Computed values

Nb2VRh (P4/mmm) by DFT-PBEsol (remark: without LO-TO splitting) -> top zone-centre optical mode 272 1/cm